Simulation summary

GGA-PBEsol run on triclinic GaLi2ScSe2Te2 in P1, triclinic (remark: doubtful) finished: average electron effective mass = 0.71 m_0